Simulation summary

* amorphous SiO2 with 2.1 OSiMe3 and 2.1 OH per nm², recoil ejection of H from the surface, T = 0 K, cell area A = 1.45 nm², outward recoil ⊥ surface, outermost H bound to 1 surface C: HSE06 on r2SCAN geometries (remark: not checked against measurements; a learned potential made the glass) energy cost of removing a neutral hydrogen atom with all atomic positions fixed 4.88 eV
* (111)-oriented silicon in which every top surface atom carries one H atom, etch step (*Si)SiI3 → *SiI + SiI2(g) (SiI2 leaving), simulation cell of 1.15 nm²: r2SCAN+rVV10 Si-I distance at the transition state (a bond that the reaction forms) 2.80 Å, silicon–iodine separation in the transition state for the bond that breaks 2.67 Å, scissile Si–Si bond length in the transition-state geometry 2.81 Å
* pristine RuAl (110) facet, surface Ru atom (bonded to H, 6 Al and 4 Ru, and to C and Hf of the adsorbate; 0.2 Å above the adsorbate-free surface's top heavy atom) beside reacted HfCp(NMe2)3 (split into C11H22HfN3 (on Al and Ru) and H (on Ru)), surface coverage 1.00 nm⁻²: r2SCAN+rVV10 (remark: other products may be lower) surface–adsorbate Ru–Hf bond length 2.76 Å
* gas-phase dissociation Rh(O2CH)3⁺ → Rh(O2CH)2 + O2CH⁺ (rearranged): ωB97M-V//ωB97X-D3(BJ) (remark: not checked against measurements; far from the other functionals) fragmentation energy at 0 K 0.63 eV
* monoclinic hafnium oxide, substitutional Mg impurity at the Hf site (MgHf), lowest-energy configuration for each charge state: DFT-HSE06 (remark: not checked against measurements) (0/-2) charge transition level above the VBM at -1.5% hydrostatic volume change 1.354 eV, (0/-2) charge transition level above the VBM at +1.5% hydrostatic volume change 1.310 eV, CTL (0/-2) referenced to the valence band edge, -2% in-plane biaxial strain on (001) 1.451 eV, CTL (0/-2) referenced to the valence band edge, +2% in-plane biaxial strain on (001) 1.275 eV, defect level E(0/-2) − Ev, uniaxially stressed along [100] to -1% strain 1.358 eV, defect level E(0/-2) − Ev, uniaxially stressed along [100] to +1% strain 1.303 eV
* MoO(NH2)(OH)* + H* → MoO(NH2)* + H2O* on the Mo/N-terminated β-Mo2N(001) surface: RPBE//rev-vdW-DF2 (remark: the saddle is only one stage's, and another may be higher; a much lower path may exist; DFT didn't follow the whole path) Ea relative to separately adsorbed reactants 1.54 eV
* unpassivated Pt(111) surface, reaction MoO2Cl2 → MoOCl2* + O* (dissociative adsorption), A = 1.07 nm² per surface cell: RPBE//r2SCAN+rVV10 (remark: r2SCAN+rVV10 missed its lab check on barriers; its electronic state is in doubt; other bonds change too) Ea (relative to the path's starting point) 1.07 eV, ΔETS with reactants at infinite separation as reference 1.53 eV, activation energy for the back reaction 0.37 eV, overall activation energy, largest rise from any state to a later one 1.53 eV
* solid Zn4(OCH2tBu)4(Et)4, P42/n molecular crystal with 2 formula units in the primitive unit cell: rev-vdW-DF2 D_calc 1.430 g/cm^3, lattice constant a 12.677 Å, lattice constant c 10.495 Å, lowest optical phonon frequency at Γ 19 1/cm
* H interstitial in an amorphous In-Zn mixed oxide (In:Zn = 1:5 by moles of metal), 150-atom cell, configuration 3, Fermi energy at the conduction band edge, ½H2 reference: HSE06 (relaxed in HSE06) (remark: a learned potential made the glass; not checked against measurements; includes a lasting rearrangement of the glass) defect formation energy at the lowest-energy site (q = -1, OH beside two trapped electrons) -0.21 eV
* V_O + H near the interface of a-Al2O3 on a-SiO2, distance from interface 1 into the amorphous Al2O3: 1.2 Å: DFT-r2SCAN (remark: one site in one model; a metastable level in HSE06; the glass itself may hold the carrier; the same calculation in HSE06 missed its lab check) defect level (+1/0) above EV of a-Al2O3 4.13 eV
* silicon nitride in P63/m, β-Si3N4-type lattice, compressed along [10-10], other strains unconstrained: DFT-PBEsol (remark: not checked against measurements) ideal strength in compression (first peak of true stress vs. strain) 25.4 GPa, compressive engineering strain at peak stress 11 %
* reaction Ru(cymene)(tmm)(g) + 4 CH3CH2OH(g) → Ru(s) + 4 CH3CHO(g) + 7 C2H4(g), cymene: p-cymene, tmm: trimethylenemethane: RPBE//rev-vdW-DF2 (remark: this method missed its lab check, putting depositions too far uphill) electronic contribution to the reaction energy 3.69 eV, reaction free energy at 200 °C with each gas at 1 bar -2.00 eV, reaction free energy at 300 °C with each gas at 1 bar -3.02 eV, reaction free energy at 400 °C with each gas at 1 bar -4.03 eV
* decomposition of surface-bound Mo(cyclo-CCHCHCHCH)(CH2CHCH2)(CO)2 to adsorbed Mo(CH2CHCH2)(CO)2 and adsorbed cyclo-CCHCHCHCH on molybdenum (111): optB88-vdW//rev-vdW-DF2 (remark: the same calculation in rev-vdW-DF2 missed its lab check; the saddle has no imaginary mode on a rigid slab; the barrier may be far too high, as the path may not begin at the reactant's lowest pose) barrier height from the adsorbed reactant to the transition state 0.36 eV
* Al/Ta co-substituted Pca2₁ HfO2 (Al on 6.25% of cation sites, Ta on 6.25% of cation sites), stress-free, Hf28Al2Ta2O64 SQS supercell, one configuration: DFT-r2SCAN (remark: not checked against measurements) B_VRH 193 GPa, shear modulus G (VRH) 106 GPa
* aluminum nitride in P63mc, c-type threading dislocation, Burgers vector [0001], line along [0001], core structure: double 6 ring, with bonds between like atoms, dipole array with cores 19 Å apart: DFT-r2SCAN (remark: not checked against measurements) minimum bond angle in the dislocation core 79 deg, maximum bond angle at the dislocation core 129 deg, (ΔV/V_bulk)_min of the atomic Voronoi cells at the core -3.9 %, maximum Voronoi volumetric strain of an atom in the core, relative to bulk 10.4 %
* alpha-alumina in R-3c, substitutional Au impurity at the Al site (AuAl), direction-averaged, q = +2, n_def = 1e20 cm⁻³, carrier-phonon scattering not included: PBEsol (partly with r2SCAN force constants) + T-matrix and Boltzmann transport (remark: the same calculation in r2SCAN missed its lab check on dopants that give free carriers; the defect's scattering is probably a little low; may not be converged in the phonon mesh) lattice thermal conductivity (T = 300 K, boundary mean free path Λb = 20 nm) 9.91 W m⁻¹ K⁻¹, lattice thermal conductivity (T = 300 K, boundary mean free path Λb = 100 nm) 14.2 W m⁻¹ K⁻¹, lattice thermal conductivity (T = 300 K, boundary mean free path Λb = 1000 nm) 19.4 W m⁻¹ K⁻¹